[rev-vdW-DF2] elementary step Mo(PF3)3* + * → Mo(PF3)2* + PF3* on tetragonal MoSi2(112) with Si termination: Mo-P separation at the saddle point for the dissociating bond = 3.10 Å, modulus of the imaginary harmonic frequency of the transition structure on a rigid slab = 125 cm^-1, net QTAIM charge on the adsorbate in the transition state = -0.12 e, change in forward activation energy on including zero-point energy = -0.05 eV